Calculations on the (110) surface of FeB-type TiSi in Pnma (9.5 Å film) with PBEsol yield a surface energy σ of 2.09 J/m^2.
With r2SCAN+SOC, we obtain for a SrPtSb(11-20) slab in No. 187 (6.8 Å film) (remark: doubtful: it includes the strain energy of another functional's geometry) a surface energy σ of 0.98 J/m^2.
With BEEF-vdW, we obtain for a trirutile WV2O6(001) slab (12.9 Å film) (remark: doubtful: it includes the strain energy of another functional's geometry) a surface energy σ of 1.25 J/m^2.
Calculations on an IrSi(010) slab in No. 14 (11.4 Å film) with HISS (remark: doubtful: it includes the strain energy of another functional's geometry) yield a surface energy σ of 2.55 J/m^2.
Calculations on a TiNbPdZn(110) slab in No. 99 (7.9 Å film) with r2SCAN yield a surface energy σ of 1.85 J/m^2.
Calculations on the (11-20) surface of NiAgCu4Al2 in R3m (10.3 Å film) with SG4 (remark: doubtful: it includes the strain energy of another functional's geometry) yield a surface energy σ of 1.60 J/m^2.
Calculations on the (100) surface of Cd2SeTe in P4/nmm (6.2 Å film) with PBEsol yield a surface energy σ of 0.56 J/m^2.
With PBEsol, we obtain for a CrP2(100) slab in No. 12 (10.6 Å film) a surface energy σ of 1.73 J/m^2.
Calculations on a SrCa4S5(010) slab in No. 12 (8.1 Å film) with HSE06 yield a surface energy σ of 0.92 J/m^2.
Calculations on a PtNi6(11-20) slab in No. 166 (3.8 Å film) with PET-OMat-S (machine-learned potential) yield a surface energy σ of 2.22 J/m^2.
Calculations on a Fe2PdNi(100) slab in No. 139 (9.0 Å film) with LDA (remark: doubtful: it includes the strain energy of another functional's geometry) yield a surface energy σ of 2.69 J/m^2.
With PBEsol, we obtain for a SrLaAgIn(110) slab in No. 216 (8.2 Å film) a surface energy σ of 0.70 J/m^2.
Calculations on an AgCu5(010) slab in No. 65 (10.9 Å film) with LDA (remark: doubtful: it includes the strain energy of another functional's geometry) yield a surface energy σ of 2.00 J/m^2.
With HSE06, we obtain for a Ti3Rh4Au(10-10) slab in No. 166 (3.8 Å film) (remark: doubtful: it includes the strain energy of another functional's geometry) a surface energy σ of 2.10 J/m^2.
With MACE-MPA-0 (machine-learned potential), we obtain for a V5Mo3(110) slab in No. 123 (4.3 Å film) a surface energy σ of 2.41 J/m^2.
Calculations on a HfZr4Zn(110) slab in No. 123 (4.4 Å film) with PET-OMat-S (machine-learned potential) yield a surface energy σ of 1.30 J/m^2.